Calculated properties

compound	space group	system	theory	result	experimental value
NaGeOsO5	C2/c	-	r2SCAN+rVV10	ρ 6.35 g/cc; ΔE vs. competing phases 13 meV atom⁻¹; cohesive energy of the solid 5.12 eV/atom	-
hexagonal RbBaGdH$_6$	#189	-	r²SCAN	ρ 4.58 g/cc; ΔE vs. competing phases 27 meV atom⁻¹; cohesive energy of the solid 2.85 eV/atom	-
orthorhombic Cs$_2$TlTaS$_4$	#39	-	r2SCAN+rVV10	ρ 4.88 g/cc; cohesive energy of the solid 4.34 eV/atom	-
rhombohedral NaCl (sodium chloride)	#160	-	r²SCAN	ρ 1.42 g/cc; ΔE vs. competing phases 96 meV atom⁻¹; cohesive energy of the solid 3.19 eV/atom	NaCl (Fm-3m): cohesive energy = 153 kcal/mol; NaCl (rocksalt, Fm-3m): density = 2.163 g/cm³ (single crystal)
hexagonal ScNi$_4$B	#191	-	r²SCAN	ρ 7.03 g/cc; ΔE vs. competing phases 18 meV atom⁻¹; cohesive energy of the solid 5.25 eV/atom; D(E$_F$) 0.42 per eV per atom	-
tetragonal BaFeRhAs$_2$	#119	-	r²SCAN	ρ 6.91 g/cc; ΔE vs. competing phases 37 meV atom⁻¹; cohesive energy of the solid 4.35 eV/atom; D(E$_F$) 0.73 per eV per atom	-
trigonal NaAl$_3$Ti$_2$O$_9$	#147	-	r²SCAN	ρ 3.86 g/cc; cohesive energy of the solid 6.27 eV/atom	-
orthorhombic Ca$_5$Fe$_3$O$_8$	#22	-	r2SCAN+U	ρ 4.14 g/cc; ΔE vs. competing phases 46 meV atom⁻¹	-
rhombohedral Eu$_3$Cu$_2$P$_3$	#166	-	r²SCAN	ρ 6.70 g/cc; ΔE vs. competing phases -25 meV atom⁻¹; cohesive energy of the solid 4.19 eV/atom; D(E$_F$) 0.88 per eV per atom	-
tetragonal NaAuF$_6$	#132	NM calculation	PBE	ρ 4.62 g/cc; cohesive energy of the solid 2.84 eV/atom	-
hexagonal UPt$_2$B	#180	-	r²SCAN	ρ 15.60 g/cc; ΔE vs. competing phases 47 meV atom⁻¹; cohesive energy of the solid 6.50 eV/atom; D(E$_F$) 0.38 per eV per atom	-
orthorhombic VP$_2$O$_7$	#43	-	r2SCAN+rVV10	ρ 2.99 g/cc; ΔE vs. competing phases 28 meV atom⁻¹; cohesive energy of the solid 5.63 eV/atom	-
double perovskite La$_2$CoRuO$_6$	-	-	r2SCAN+U	ρ 7.08 g/cc; ΔE vs. competing phases -26 meV atom⁻¹	-
monoclinic Y$_2$Hf$_4$O$_{11}$	#8	-	PBE	ρ 8.49 g/cc; ΔE vs. competing phases 1 meV atom⁻¹; cohesive energy of the solid 7.54 eV/atom	-
rhombohedral ZrTi$_2$N$_4$	#166	-	r²SCAN	ρ 4.83 g/cc; cohesive energy of the solid 6.57 eV/atom	-
tetragonal CoMnS$_2$	#122	-	r2SCAN+rVV10	ρ 3.86 g/cc; ΔE vs. competing phases 4 meV atom⁻¹; cohesive energy of the solid 4.44 eV/atom	-
tetragonal KIr$_4$SiAs$_2$	#123	NM calculation	r²SCAN	ρ 10.89 g/cc; cohesive energy of the solid 5.47 eV/atom; D(E$_F$) 0.409 per eV per atom	-
Hg2CoPt3Se6	P-3m1	-	r²SCAN	ρ 10.17 g/cc; ΔE vs. competing phases 23 meV atom⁻¹; cohesive energy of the solid 3.53 eV/atom; D(E$_F$) 0.29 per eV per atom	-
tetragonal Hf$_2$Pd$_2$InSb	#122	-	PBE	ρ 10.36 g/cc; ΔE vs. competing phases -4 meV atom⁻¹; cohesive energy of the solid 4.84 eV/atom	-
orthorhombic NaCdVO$_4$	#63	-	r²SCAN	ρ 4.44 g/cc; ΔE vs. competing phases -47 meV atom⁻¹; cohesive energy of the solid 4.80 eV/atom	-
orthorhombic Ba$_4$Mn$_3$O$_{10}$	#64	-	r²SCAN	ρ 6.11 g/cc; ΔE vs. competing phases -10 meV atom⁻¹; cohesive energy of the solid 5.39 eV/atom	-
Li3TlSnSe4	P-42m	-	r²SCAN	ρ 3.95 g/cc; ΔE vs. competing phases 91 meV atom⁻¹; cohesive energy of the solid 3.11 eV/atom	-
orthorhombic LuY$_2$Ni$_3$Pb$_3$	#38	-	r²SCAN	ρ 10.37 g/cc; ΔE vs. competing phases 37 meV atom⁻¹; cohesive energy of the solid 4.36 eV/atom; D(E$_F$) 0.41 per eV per atom	-
hexagonal NaYSn	#194	-	optB86b-vdW	ρ 4.84 g/cc; D(E$_F$) 0.103 per eV per atom	-
cubic CuS (copper(II) sulfide)	#216	-	r2SCAN+rVV10	ρ 4.66 g/cc; cohesive energy of the solid 3.88 eV/atom; D(E$_F$) 0.807 per eV per atom	CuS (P63/mmc): density = 4.68 g/cm³, cohesive energy = 670.2 kJ/mol (standard enthalpy of atomisation at 298 K)
cubic LuMnRhPd	#216	-	r²SCAN	ρ 10.83 g/cc; ΔE vs. competing phases 63 meV atom⁻¹; cohesive energy of the solid 4.99 eV/atom; D(E$_F$) 0.43 per eV per atom	-
MnCoGa2	I4/mmm	-	r²SCAN	ρ 8.04 g/cc; cohesive energy of the solid 3.59 eV/atom; D(E$_F$) 0.28 per eV per atom	-
hexagonal Ta$_2$Be$_3$Al	#194	-	r²SCAN	ρ 9.21 g/cc; ΔE vs. competing phases -10 meV atom⁻¹; cohesive energy of the solid 5.47 eV/atom; D(E$_F$) 0.53 per eV per atom	-
monoclinic Pt$_2$BeAl	#4	-	r²SCAN	ρ 13.34 g/cc; ΔE vs. competing phases 93 meV atom⁻¹; cohesive energy of the solid 5.53 eV/atom; D(E$_F$) 0.32 per eV per atom	-
CeCo2Si2	I4/mmm	-	PBE	ρ 6.88 g/cc; ΔE vs. competing phases -46 meV atom⁻¹; cohesive energy of the solid 5.47 eV/atom; D(E$_F$) 1.26 per eV per atom	-
tetragonal CsTl$_4$Br$_5$	#83	-	PBE	ρ 6.34 g/cc; ΔE vs. competing phases 49 meV atom⁻¹; cohesive energy of the solid 2.58 eV/atom	-
monoclinic Na$_3$CuFe$_2$O$_6$	#5	-	r²SCAN	ρ 4.48 g/cc; ΔE vs. competing phases 48 meV atom⁻¹; cohesive energy of the solid 4.33 eV/atom	-